Simulation summary

crystal, symmetry, method, remark, K0 [GPa]
Ta3Mo5, No. 139, SevenNet-0 (machine-learned potential), -, 226
ScVAu4, No. 123, PET-OMat-S (machine-learned potential), -, 117
Ru2Co4NiPtAl8, No. 139, PET-OMat-S (machine-learned potential), -, 178
Sn2Zr3Se8, No. 12, DFT-PBEsol, -, 43
Ba2FeBiO6, No. 225, MACE-MPA-0 (machine-learned potential), not the ground state, 116
Ni10Au2In3Co, Pmmm, PET-OMat-S (machine-learned potential), -, 155
Au7Ag3, No. 12, DFT-PBEsol, -, 158
Fe3Pd5, No. 65, PET-OMat-S (machine-learned potential), -, 96
ZrFe2Al, Immm, DFT-PBEsol, -, 178
CsCl-type LaIn, Pm-3m, DFT-PBEsol, -, 54
ordered LiNbSe1.5S0.5, No. 156, DFT-PBEsol, -, 76
GaGeTe3, No. 162, DFT (LDA), -, 29
Sn3S4Se2, No. 12, SevenNet-l3i5+D3(BJ) (machine-learned potential), -, 32
NiAl12, Im-3, DFT-PBEsol, -, 89
Bi2S2Se, R-3m, rVV10, -, 38
Cs2RbCr3Se6, No. 8, PET-OMat-S (machine-learned potential), -, 42
BeTl2GeTe4, No. 121, PET-OMat-S (machine-learned potential), -, 23
Si6CSn3Ge2, No. 5, SevenNet-0 (machine-learned potential), -, 69
Nb2Ir2GaSb, I-42d, DFT-PBEsol, -, 193
CaNi4Si2, No. 136, DFT-PBEsol, -, 154
Sr2GeNAs, No. 11, PET-MAD-S 1.6 (machine-learned potential), -, 53
LaFe2AsN, No. 63, MACE-MPA-0 (machine-learned potential), -, 82
Co2ZrSi2, I4/mmm, DFT-r2SCAN, -, 199
PdAgF4, No. 14, DFT-PBEsol, -, 70